DFT results

crystal; space group; case; functional; remark; result
TiSi2-type titanium digermanide(110) surface; -; film 4.3 angstroms in thickness; r2SCAN; -; density of states N(E) averaged over approximately EF ± 0.2 eV 0.440 states/eV per atom
Rb10CuAuO4Te2; I4/mmm, No. 139; -; SCAN; -; ΔEf -1.21 eV/atom
A15 V3Ge; Pm-3n; Rh substituting for Ge, 1 in 8; HSE06; -; density of states N(E) averaged over approximately EF ± 0.4 eV 0.734 states/eV per atom
In2GaAl3Sb6; Pmm2, No. 25; neutral vacant In site (VIn), 48-atom supercell; HSE06; doubtful; "net magnetic moment of the simulation cell (spin only) 0.002 μB; largest atomic spin magnetic moment 0.001 μB"
Hf6AuAs2(10-10) surface; P-62m, No. 189; film 6.4 angstroms in thickness; HSE06; -; vacuum work function 3.98 eV
RbHgBiBr6; P312; (11-20) surface, 14.6 Å film; PBEsol; -; ionisation energy 6.86 eV
VNbO4; I41/a; -; PBEsol+U; -; largest atomic spin magnetic moment 1.893 μB
CaScSe2; P4/nmm; (100) surface, 6.0 Å film; vdW-DF3-opt2; -; vacuum work function 3.34 eV
FeBiO4; I41md, No. 109; -; PBEsol; -; ΔEf -1.09 eV/atom
UHg2(10-10) surface; P6/mmm, No. 191; film 13.2 angstroms in thickness; PBEsol+SOC; doubtful: the reference from which the result counts may be unsound; surface energy γ 1.12 J/m^2
monoclinic LaTaO4; P21/c; S substituting for O (site 4 of 4), 1 in 16; r2SCAN; -; energy of substitution 3.58 eV
Pt2AuGa2; P4/mbm; (100) surface, 3.7 Å film; LDA; -; vacuum work function 4.99 eV